First-principles data

A surface Co atom (bonded to 7 Si, and to N of the adsorbate; 0.6 Å below the adsorbate-free surface's top heavy atom) beside intact adsorbed N2O on adsorbate-free (111) surface of CoSi2 with Si/Co/Si as its top three atomic layers (coverage 0.91 × 10¹⁴ cm⁻²) was studied in r²SCAN on r²SCAN+rVV10 geometries (remark: at best metastable, as a reacted form is lower), where its atoms-in-molecules (AIM) charge on Co in the ground state equals -0.82 e and its Q_Bader of Co (final state, incl. core-hole charge) equals -0.60 e.
Within r2SCAN meta-GGA, a Co_Ta center in TaSi2 (tantalum disilicide) in P6_222 is found to have a q_Bader(Co) of 0.03 e, a μ(Co) of 1.13 μ_B, a defect relaxation volume of -5.9 Å3, a nearest Co–Si separation of 2.52 Å and a nearest Co–Ta separation of 3.24 Å.
A surface Co atom (bonded to 9 Co, and to C of the adsorbate; level with the adsorbate-free surface's top heavy atom) beside reacted thiophene (rearranged) on bare Co(0001) (coverage 1.19 per nm²) was studied in r²SCAN on r²SCAN+rVV10 geometries (remark: other products may be lower), where its atoms-in-molecules (AIM) charge on Co in the ground state equals 0.09 e, its Q_Bader of Co (final state, incl. core-hole charge) equals -0.02 e, its Co atomic spin moment (ground state) equals 1.71 μ_B and its local spin moment of Co in the presence of the core hole equals 0.43 μ_B.
an extra Co atom in organosilicate glass (SiCOH) with one methyl group to each Si (in charge state 0, mean value across supercells) was studied in r2SCAN meta-GGA (remark: the glass is a bond-switching model; charge or spin leaves the guest in some cells; an electronic state is unsure; a saddle is unconfirmed), where its Bader charge of Co at the transition state of migration equals 0.55 e, its total magnetization at the diffusion saddle point equals 1.7 μ_B, its minimum Co–neighbour separation at the saddle point of the migration path equals 1.51 Å and its E_strain(TS) of the amorphous host, migration equals 4.94 eV.
Within r2SCAN meta-GGA, Co migration by the interstitial mechanism in Mo2N in I41/amd is found to have a QTAIM (Bader) net atomic charge of Co at the saddle point of -0.10 e, a transition-state cobalt magnetic moment of 0.0 μ_B, a V_rel (saddle point) of 14.4 Å3, a minimum Co-N distance at the transition state of 2.00 Å and a minimum Co-Mo distance at the transition state of 2.13 Å.
Within r2SCAN meta-GGA, Co hopping between interstitial positions in VN (vanadium nitride) in P-6m2 is found to have a cobalt Bader net charge in the minimum-energy state of -0.06 e, a local magnetic moment on Co in the most stable configuration of 0.0 μ_B, a relaxation volume in the lowest-energy state of 14.6 Å3, a shortest Co–N interatomic distance in the most stable configuration of 1.77 Å and a shortest Co–V interatomic distance in the most stable configuration of 2.19 Å.
an extra Co atom in amorphous HfO2 (charge 0, mean over cells) was studied in r2SCAN meta-GGA (remark: a learned potential made the glass), where its Bader charge of Co in the initial state of the migration equals 0.41 e, its M_tot (initial state of migration) equals 1 μ_B, its Co nearest-neighbor distance before migration equals 1.96 Å and its strain energy of the glass in the initial state of migration equals 1.04 eV.
A Co_Ti center in TiSi2 (titanium disilicide) in Fddd was studied in r2SCAN meta-GGA, where its q_Bader(Co) equals -0.17 e, its μ(Co) equals 0.0 μ_B, its defect relaxation volume equals -7.6 Å3, its nearest Co–Si separation equals 2.47 Å and its nearest Co–Ti separation equals 3.21 Å.